Simulation summary

formula	system	functional	remark	log10 of the equilibrium fractional coverage by the intact molecule, ignoring reactions (250 °C)
methylated amorphous SiO2 (a model of SiOCH), with 2.8 Si-CH3 and 1.4 OH per nm²	(tert-butyl)(dimethylamino)dimethylsilane adsorbed, 1.45 nm² cell, gas at 10 Pa	transition-state theory on HSE06-D3(BJ)//r2SCAN+rVV10	not checked against measurements; one patch of a glass that a learned potential made; the slab may have a lower form	-7.0